Computed values

r2SCAN+rVV10 gives C12H7F4I2NO in P-1, triclinic a ΔE(VB1–VB2) of 0.00 eV.

r2SCAN+rVV10 gives C7H11N3O3 in P-1, triclinic an effective mass of electrons at an angle of 9° to the crystallographic a axis of 4.8 m_0 and a m_e* (23° from [110]) of 32 m_0.

r2SCAN+rVV10 gives YCuSnSe3 in P2_1/m, monoclinic a formation energy from the elements of -1.07 eV atom⁻¹.

r2SCAN meta-GGA gives Fe5Ni2Ir in I4/mmm, tetragonal a spectral position of the reflectivity minimum of 430 nm and a reflectance at the dip minimum of 50 %.